Task: estimate the PET-MAD-S 1.6 (machine-learned potential) result for monoclinic Pb3CdSSe3 in Cm.
Answer: bulk elastic modulus 52 GPa

Q: What does GGA-PBEsol give for monoclinic InAlSe2 in Cc?
A: The bulk elastic modulus is 26 GPa.

Task: estimate the r2SCAN meta-GGA result for D019 YMg3.
Answer: bulk elastic modulus 43 GPa

Task: estimate the PET-OMat-S (machine-learned potential) result for tetragonal W2Mo2Si5Ge3 in I4mm.
Answer: bulk elastic modulus 188 GPa

Task: estimate the PET-MAD-S 1.6 (machine-learned potential) result for cubic MgRuTe in F-43m.
Answer: bulk elastic modulus 95 GPa

Q: What does GGA-PBEsol give for tetragonal Sc3RhGa2 in P4/mmm?
A: The bulk elastic modulus is 102 GPa.

Q: What does rVV10 give for monoclinic W3Te5O in Cm?
A: The bulk elastic modulus is 40 GPa.

Q: What does GGA-PBEsol give for tetragonal Rb2H2S in I4/mmm?
A: The bulk elastic modulus is 18 GPa.

Task: estimate the GGA-PBEsol result for cubic CaMgAgLa in F-43m.
Answer: bulk elastic modulus 40 GPa

Task: estimate the GGA-PBEsol result for hexagonal YPtGe in P63mc.
Answer: bulk elastic modulus 115 GPa

Q: What does PET-OMat-S (machine-learned potential) give for monoclinic Cs3LaIn2S6 in Cm?
A: The bulk elastic modulus is 37 GPa.

Q: What does GGA-PBEsol give for Cd2Zn2SeTe3 in Cm?
A: The bulk elastic modulus is 48 GPa.

Task: estimate the GGA-PBEsol result for Mg4La5Y3 in I4/mmm.
Answer: bulk elastic modulus 36 GPa

Q: What does PET-OMat-S (machine-learned potential) give for In3GaAlN5 in R3m?
A: The bulk elastic modulus is 136 GPa.

Task: estimate the PET-OMAD-S (machine-learned potential) result for cubic PdAlSn in F-43m.
Answer: bulk elastic modulus 97 GPa

Q: What does SevenNet-0 (machine-learned potential) give for trigonal LiRuF6 in P312?
A: The bulk elastic modulus is 24 GPa.

Q: What does HSE06 hybrid DFT give for monoclinic V5Pt in C2/m?
A: The bulk elastic modulus is 237 GPa.

Q: What does GGA-PBEsol give for orthorhombic WMoIrNi in Pmmm?
A: The bulk elastic modulus is 311 GPa.

Task: estimate the GGA-PBEsol result for monoclinic Hg3PClI2 in Pm.
Answer: bulk elastic modulus 11 GPa

Q: What does PET-OMAD-S (machine-learned potential) give for cubic CdRh2Al in Fm-3m?
A: The bulk elastic modulus is 181 GPa.

Q: What does PET-OMAD-S (machine-learned potential) give for orthorhombic Nb2WMo3 in Cmm2?
A: The bulk elastic modulus is 220 GPa.

Q: What does HSE06 hybrid DFT give for tetragonal Ru3Zn in I4/mmm?
A: The bulk elastic modulus is 274 GPa.

Task: estimate the MACE-MPA-0 (machine-learned potential) result for tetragonal LaPdGeN in P4/nmm.
Answer: bulk elastic modulus 98 GPa

Task: estimate the rigid-ion Morse (force field) result for SrCaO2 in Pnma.
Answer: bulk elastic modulus 81 GPa